According to PBE0-D3(BJ), the gas-phase reaction SnF2(OH)2 → SnF2(OH) + OH has a d(Sn-O) to the leaving ligand in the reactant of 1.924 angstrom, a Wiberg-Mayer bond order to the leaving group (total) of 0.81, a relaxed force constant of the cleaved bond, before cleavage of 378 N/m, a q_Bader(leaving ligand) in the reactant of -0.58 e and an electronic dissociation energy with fragments kept at their geometries in the reactant of 366 kJ mol⁻¹.

At the PBE0-D3(BJ) level, the gas-phase reaction SnF3(OH) → SnF3 + OH shows a d(Sn-O) to the leaving ligand in the reactant of 1.922 angstrom, a Wiberg-Mayer bond order to the leaving group (total) of 0.82, a relaxed force constant of the cleaved bond, before cleavage of 383 N/m, a q_Bader(leaving ligand) in the reactant of -0.57 e and an electronic dissociation energy with fragments kept at their geometries in the reactant of 355 kJ mol⁻¹.

At the PBE0-D3(BJ) level, the gas-phase reaction Sn(dmap)2 → Sn(dmap) + dmap (dmap: 1-dimethylamino-2-propoxo) shows a d(Sn-O) to the leaving ligand in the reactant of 2.058 angstrom, a d(Sn-N) to the leaving ligand in the reactant of 2.493 angstrom, a Wiberg-Mayer bond order to the leaving group (total) of 0.92, a q_Bader(leaving ligand) in the reactant of -0.64 e and an electronic dissociation energy with fragments kept at their geometries in the reactant of 414 kJ mol⁻¹.

According to PBE0-D3(BJ), the gas-phase reaction SnCl3(OH) → SnCl3 + OH has a d(Sn-O) to the leaving ligand in the reactant of 1.935 angstrom, a Wiberg-Mayer bond order to the leaving group (total) of 0.76, a relaxed force constant of the cleaved bond, before cleavage of 361 N/m, a q_Bader(leaving ligand) in the reactant of -0.58 e and an electronic dissociation energy with fragments kept at their geometries in the reactant of 352 kJ mol⁻¹.